formula & space group & functional & calculated E$_{g}$^dir [eV] & observed \\
\hline
orthorhombic strontium vanadium oxide (SrV$_{2}$O$_{5}$) & Pmmn, #59 & r2SCAN+U & 1.73 & - \\
HgSe & R-3c & HSE06 & 2.38 & HgSe (F-43m): band gap 0.0 eV (zero-gap material) \\